DFT results

AuFe₅Mn₂N₇ (space group R3m, rhombohedral) / DFT-r2SCAN / net magnetization 0.0 Bohr magnetons per atom
CdZnTe<sub>2</sub> (space group Pna2<sub>1</sub>, no. 33) / r2SCAN+rVV10 / formation enthalpy -0.5 eV atom⁻¹
TiO<sub>3</sub>H<sub>4</sub>F<sub>2</sub> (space group P-1, no. 2), (001) face / r2SCAN+rVV10 / E<sub>vac</sub> − E<sub>VBM</sub> (semilocal DFT) 9.37 eV / depth of the conduction band minimum below the vacuum level in semilocal DFT 6.18 eV
Tl<sub>3</sub>TeO<sub>3</sub>F<sub>3</sub> (space group Cm, no. 8) / DFT-r2SCAN / computed electronic band gap 3.2 eV
LiGe<sub>10</sub>MoTe<sub>8</sub>Se<sub>4</sub> (space group P3m1, no. 156) / r2SCAN+rVV10 / density 5.91 g cm⁻³ / energy relative to the most stable decomposition products 101 meV per atom / cohesive energy per atom 3.46 eV atom⁻¹
Ti4W8Au3 (space group I4mm) / DFT-r2SCAN / modulus of elasticity in shear 86 GPa / Young's modulus of elasticity 227 GPa
CrB-type NiB, (111) face / the study of adsorption in HSE06+D4 (starting from r2SCAN's structures) / E<sub>ads</sub>(H) from HSE06+D4 -0.54 eV / E<sub>ads</sub>(S) from HSE06+D4 -1.64 eV / HSE06+D4 adsorption energy difference (H minus S) 1.10 eV
TlNbO<sub>3</sub> (space group R3m, no. 160), (21-31) face / DFT-r2SCAN / surface formation energy 0.6 J/m²
V15RhB16 (space group Pmm2) / DFT-r2SCAN / modulus of elasticity in shear 232 GPa / Young's modulus of elasticity 548 GPa
Si<sub>2</sub>HCl (space group P3m1, no. 156) / DFT-r2SCAN / modulus of elasticity in shear 13 GPa / Young's modulus of elasticity 33 GPa
FeSbSe (space group P2<sub>1</sub>/c, no. 14), (010) face, without spin polarization / r2SCAN+rVV10 / surface formation energy 1.2 J/m²
La<sub>2</sub>Y<sub>5</sub>Hf<sub>6</sub>N<sub>15</sub> (space group Cm, no. 8) / DFT-r2SCAN / formation enthalpy -1.9 eV atom⁻¹